bare Ni(111), ordered monolayer of the alcohol C10H5F17O (R-OH → RO* + ½ H2, R = 1H,1H,2H,2H-perfluorodecyl), 3.21 molecules per nm², 1 per cell by optB88-vdW on rev-vdW-DF2 geometries (remark: not checked against measurements) -> reaction energy per molecule (from the uncoated surface and the gas, negative if favourable) -1.80 eV
bare RuAl(110) surface, ordered monolayer of the alkyne C14H26 (R-C≡CH → RCC* + ½ H2, R = dodecyl), 5.32 molecules/nm², 2 per cell by r²SCAN+rVV10 on rev-vdW-DF2 geometries (remark: not checked against measurements; r2SCAN+rVV10's magnetism here may be an artefact) -> reaction energy per molecule (from the uncoated surface and the gas, negative if favourable) -3.13 eV, work function of the uncoated surface 4.81 eV
clean β-Ga2O3(010) slab, ordered monolayer of the amine C6H7N (R-NH2 → RNH2*, R = phenyl), 2.91 molecules/nm², 2 per cell by r²SCAN+rVV10 on rev-vdW-DF2 geometries (remark: not checked against measurements; the uncoated surface has a lower, rebuilt form) -> reaction energy per molecule (from the uncoated surface and the gas, negative if favourable) -1.93 eV
bare ZrN(100) surface, ordered monolayer of the thiol C18H38S (R-SH → RS* + ½ H2, R = octadecyl), 4.77 molecules/nm², 1 per cell by rev-vdW-DF2 (remark: not checked against measurements) -> reaction energy per molecule (from the uncoated surface and the gas, negative if favourable) -3.28 eV, reaction energy per area (from the uncoated surface and the gas, negative if favourable) -15.6 eV/nm², work function of the uncoated surface 2.73 eV
(110) face of bare tantalum, ordered monolayer of the phosphonic acid C7H9O3P (R-PO(OH)2 → RPO3H* + ½ H2, R = benzyl), 5.21 molecules/nm², 2 per cell by rev-vdW-DF2 (remark: not checked against measurements) -> reaction energy per molecule (from the uncoated surface and the gas, negative if favourable) -2.86 eV, reaction energy per area (from the uncoated surface and the gas, negative if favourable) -14.9 eV/nm², work function of the uncoated surface 5.00 eV
bare monoclinic ZrO2(-111) substrate, ordered monolayer of the sulfonic acid C4H10O3S (R-SO3H → RSO3* + H*, R = butyl, H* on a surface anion), 2.25 molecules/nm², 1 per cell by r²SCAN+rVV10 on rev-vdW-DF2 geometries (remark: not checked against measurements) -> reaction energy per molecule (from the uncoated surface and the gas, negative if favourable) -3.55 eV
bare monoclinic WO3(001) substrate, ordered monolayer of the phosphonic acid C7H9O3P (R-PO(OH)2 → RPO3H* + H*, R = benzyl, H* on a surface anion), 1.84 molecules/nm², 1 per cell by optB88-vdW on rev-vdW-DF2 geometries (remark: not checked against measurements; protons moved, so the layer isn't quite the equation's product) -> reaction energy per molecule (from the uncoated surface and the gas, negative if favourable) -2.54 eV
(111) face of bare gold, ordered monolayer of the carboxylic acid C7HF5O2 (R-COOH → RCOO* + ½ H2, R = pentafluorophenyl), 2.75 molecules/nm², 1 per cell by optB88-vdW on rev-vdW-DF2 geometries (remark: not checked against measurements; without the herringbone reconstruction) -> reaction energy per molecule (from the uncoated surface and the gas, negative if favourable) -0.23 eV
hydroxylated monoclinic HfO2(-111), with 2.3 terminal OH and 2.3 bridging OH per nm², ordered monolayer of the silanetriol C8H20O3Si (O-H* + R-Si(OH)3 → O-Si(OH)2R* + H2O, R = octyl), 2.29 molecules per nm², 1 per cell by optB88-vdW on rev-vdW-DF2 geometries (remark: not checked against measurements; the silanes aren't cross-linked; protons moved, so the layer isn't quite the equation's product; includes a rearrangement of the surface) -> reaction energy per molecule (from the uncoated surface and the gas, negative if favourable) -2.46 eV
(111) face of bare aluminum, ordered monolayer of the thiol C12H26S (R-SH → RS* + ½ H2, R = dodecyl), 4.15 molecules/nm², 2 per cell by r²SCAN+rVV10 on rev-vdW-DF2 geometries (remark: not checked against measurements; a thicker slab binds a little more weakly) -> reaction energy per molecule (from the uncoated surface and the gas, negative if favourable) -2.09 eV
(111) face of bare iridium, ordered monolayer of the thiol C6H5F9S (R-SH → RS* + ½ H2, R = 1H,1H,2H,2H-perfluorohexyl), 2.62 molecules/nm², 1 per cell by r²SCAN+rVV10 on rev-vdW-DF2 geometries (remark: not checked against measurements; a thicker slab probably binds a little more strongly) -> reaction energy per molecule (from the uncoated surface and the gas, negative if favourable) -2.46 eV
(110) face of bare copper, ordered monolayer of the carboxylic acid C13H26O2 (R-COOH → RCOO* + ½ H2, R = dodecyl), 4.46 molecules/nm², 2 per cell by r²SCAN+rVV10 on rev-vdW-DF2 geometries (remark: not checked against measurements; a thicker slab binds a little more weakly) -> reaction energy per molecule (from the uncoated surface and the gas, negative if favourable) -2.39 eV
bare Rh(111), ordered monolayer of the phosphonic acid C11H25O3P (R-PO(OH)2 → RPO3H* + ½ H2, R = undecyl), 4.6 molecules per nm², 2 per cell by r²SCAN+rVV10 on rev-vdW-DF2 geometries (remark: not checked against measurements) -> reaction energy per molecule (from the uncoated surface and the gas, negative if favourable) -2.60 eV, work function of the uncoated surface 5.25 eV
(111) face of bare silver, ordered monolayer of the thiol C11H24OS (R-SH → RS* + ½ H2, R = 11-hydroxyundecyl), 4.63 molecules/nm², 1 per cell by BEEF-vdW on rev-vdW-DF2 geometries (remark: not checked against measurements; without the metal adatoms that real thiolates bind) -> reaction energy per molecule (from the uncoated surface and the gas, negative if favourable) -1.05 eV
unpassivated (110) face of rutile-structured GeO2, ordered monolayer of the amine C8H19N (R-NH2 → RNH2*, R = octyl), 4.2 molecules/nm², 3 per cell by r²SCAN+rVV10 on rev-vdW-DF2 geometries (remark: not checked against measurements; sensitive to the slab's thickness; not every molecule is bonded to the surface) -> reaction energy per molecule (from the uncoated surface and the gas, negative if favourable) -2.08 eV
unpassivated (110) face of rutile-structured TiO2, ordered monolayer of the phosphonic acid C10H6F17O3P (R-PO(OH)2 → RPO3H* + H*, R = 1H,1H,2H,2H-perfluorodecyl, H* on a surface anion), 2.61 molecules/nm², 1 per cell by r²SCAN+rVV10 on rev-vdW-DF2 geometries (remark: not checked against measurements; sensitive to the slab's thickness) -> reaction energy per molecule (from the uncoated surface and the gas, negative if favourable) -3.66 eV
bare Ru(0001), ordered monolayer of the phosphonic acid C12H27O3P (R-PO(OH)2 → RPO3H* + ½ H2, R = dodecyl), 3.17 molecules per nm², 1 per cell by BEEF-vdW on rev-vdW-DF2 geometries (remark: not checked against measurements) -> reaction energy per molecule (from the uncoated surface and the gas, negative if favourable) -2.31 eV, work function of the uncoated surface 5.23 eV
bare WC(0001), ending in W, ordered monolayer of the amine C10H6F17N (R-NH2 → RNH2*, R = 1H,1H,2H,2H-perfluorodecyl), 2.73 molecules/nm², 1 per cell by BEEF-vdW on rev-vdW-DF2 geometries (remark: not checked against measurements) -> reaction energy per molecule (from the uncoated surface and the gas, negative if favourable) -1.68 eV, work function of the uncoated surface 5.09 eV
clean θ-TaN(0001) (Ta-terminated), ordered monolayer of the thiol C10H5F17S (R-SH → RS* + ½ H2, R = 1H,1H,2H,2H-perfluorodecyl), 3.84 molecules/nm², 2 per cell by r²SCAN+rVV10 on rev-vdW-DF2 geometries (remark: not checked against measurements; the uncoated surface has a lower, rebuilt form) -> reaction energy per molecule (from the uncoated surface and the gas, negative if favourable) -4.07 eV
H-passivated Ge(111) surface with one H per top-layer Ge, ordered monolayer of the alkene C12H7F17 (Ge-H* + R-CH=CH2 → Ge-CH2CH2R*, R = 1H,1H,2H,2H-perfluorodecyl), 2.89 molecules/nm², 2 per cell by r²SCAN+rVV10 on rev-vdW-DF2 geometries (remark: not checked against measurements) -> reaction energy per molecule (from the uncoated surface and the gas, negative if favourable) -2.24 eV
bare Pt(111), ordered monolayer of the sulfonic acid C10H5F17O3S (R-SO3H → RSO3* + ½ H2, R = 1H,1H,2H,2H-perfluorodecyl), 3.75 molecules per nm², 1 per cell by BEEF-vdW on rev-vdW-DF2 geometries (remark: not checked against measurements; includes a rearrangement of the surface) -> reaction energy per molecule (from the uncoated surface and the gas, negative if favourable) -0.80 eV
bare MgO(100) surface, ordered monolayer of the amine C10H6F17N (R-NH2 → RNH2*, R = 1H,1H,2H,2H-perfluorodecyl), 3.25 molecules/nm², 2 per cell by optB88-vdW on rev-vdW-DF2 geometries (remark: not checked against measurements) -> reaction energy per molecule (from the uncoated surface and the gas, negative if favourable) -1.80 eV
bare GaN(10-10) surface, ordered monolayer of the sulfonic acid C8H18O3S (R-SO3H → RSO3* + H*, R = octyl, H* on a surface anion), 4.06 molecules/nm², 2 per cell by optB88-vdW on rev-vdW-DF2 geometries (remark: not checked against measurements) -> reaction energy per molecule (from the uncoated surface and the gas, negative if favourable) -4.46 eV
bare tetragonal SrTiO3(001), TiO2-ended, ordered monolayer of the sulfonic acid C18H38O3S (R-SO3H → RSO3* + H*, R = octadecyl, H* on a surface anion), 2.2 molecules per nm², 2 per cell by rev-vdW-DF2 (remark: not checked against measurements) -> reaction energy per molecule (from the uncoated surface and the gas, negative if favourable) -3.96 eV, reaction energy per area (from the uncoated surface and the gas, negative if favourable) -8.7 eV/nm²
bare AlN(10-10) surface, ordered monolayer of the amine C18H39N (R-NH2 → RNH2*, R = octadecyl), 4.32 molecules/nm², 2 per cell by BEEF-vdW on rev-vdW-DF2 geometries (remark: not checked against measurements; protons moved, so the layer isn't quite the equation's product) -> reaction energy per molecule (from the uncoated surface and the gas, negative if favourable) -3.22 eV
bare NiAl(110), ordered monolayer of the amine C4H11N (R-NH2 → RNH2*, R = butyl), 3.46 molecules per nm², 2 per cell by optB88-vdW on rev-vdW-DF2 geometries (remark: not checked against measurements) -> reaction energy per molecule (from the uncoated surface and the gas, negative if favourable) -1.26 eV
bare ZnO(10-10) in the wurtzite structure, ordered monolayer of the carboxylic acid C7H5F9O2 (R-COOH → RCOO* + H*, R = 1H,1H,2H,2H-perfluorohexyl, H* on a surface anion), 2.39 molecules/nm², 2 per cell by optB88-vdW on rev-vdW-DF2 geometries (remark: not checked against measurements) -> reaction energy per molecule (from the uncoated surface and the gas, negative if favourable) -3.14 eV
α-quartz SiO2(10-10) with 7.6 vicinal silanols per nm², ordered monolayer of the aminosilane C14H16F17NSi (O-H* + R-SiMe2(NMe2) → O-SiMe2R* + HNMe2, R = 1H,1H,2H,2H-perfluorodecyl), 2.55 molecules/nm², 2 per cell by optB88-vdW on rev-vdW-DF2 geometries (remark: not checked against measurements) -> reaction energy per molecule (from the uncoated surface and the gas, negative if favourable) -1.73 eV
(110) face of bare niobium, ordered monolayer of the carboxylic acid C13H26O2 (R-COOH → RCOO* + ½ H2, R = dodecyl), 3.72 molecules/nm², 2 per cell by rev-vdW-DF2 (remark: not checked against measurements; a carboxylate has bent over, and binds through its carbon too) -> reaction energy per molecule (from the uncoated surface and the gas, negative if favourable) -4.20 eV, reaction energy per area (from the uncoated surface and the gas, negative if favourable) -15.6 eV/nm²
unpassivated (110) face of rutile-structured SnO2, ordered monolayer of the carboxylic acid C5H10O2 (R-COOH → RCOO* + H*, R = butyl, H* on a surface anion), 2.33 molecules/nm², 1 per cell by BEEF-vdW on rev-vdW-DF2 geometries (remark: not checked against measurements; sensitive to the slab's thickness) -> reaction energy per molecule (from the uncoated surface and the gas, negative if favourable) -2.48 eV
(0001) face of bare cobalt, ordered monolayer of the alkyne C8H6 (R-C≡CH → RCC* + ½ H2, R = phenyl), 4.76 molecules/nm², 2 per cell by rev-vdW-DF2 (remark: not checked against measurements) -> reaction energy per molecule (from the uncoated surface and the gas, negative if favourable) -2.38 eV, reaction energy per area (from the uncoated surface and the gas, negative if favourable) -11.3 eV/nm², work function of the uncoated surface 5.23 eV
clean β-Mo2N(001) slab, ordered monolayer of the thiol C12H26S (R-SH → RS* + ½ H2, R = dodecyl), 3.69 molecules/nm², 2 per cell by optB88-vdW on rev-vdW-DF2 geometries (remark: not checked against measurements; r2SCAN+rVV10's magnetism here may be an artefact; the uncoated surface has a lower, rebuilt form) -> reaction energy per molecule (from the uncoated surface and the gas, negative if favourable) -3.37 eV